{"compound": "monoclinic As2SeS2", "space_group": "P21/c, #14", "system": "holes", "method": "r2SCAN+SOC", "remark": "The undoped crystal's own electrons and holes change the coefficient by 10 μV/K or more up to 10¹⁸ per cm³ at 900 K, and the second set's often at heavier doping and lower temperature too. Those values hang on the gap, and on giving electrons and holes the same relaxation time. r2SCAN usually makes a gap too narrow. HSE06 gives these bands a gap of 1.80 eV", "S at carrier concentration 1e+18 cm⁻³ and T = 900 K [uV/K]": 707, "S at carrier concentration 1e+19 cm⁻³ and T = 900 K [uV/K]": 521, "S at carrier concentration 1e+20 cm⁻³ and T = 900 K [uV/K]": 325, "S at carrier concentration 1e+21 cm⁻³ and T = 900 K [uV/K]": 145}
{"compound": "monoclinic yttrium trinitrate", "space_group": "P21/c, #14", "system": "holes", "method": "HSE06+SOC", "remark": "The holes are so heavy that they may hop rather than move in bands, which the calculation assumes", "S at carrier concentration 1e+18 cm⁻³ and T = 900 K [uV/K]": 827, "S at carrier concentration 1e+19 cm⁻³ and T = 900 K [uV/K]": 628, "S at carrier concentration 1e+20 cm⁻³ and T = 900 K [uV/K]": 430, "S at carrier concentration 1e+21 cm⁻³ and T = 900 K [uV/K]": 230}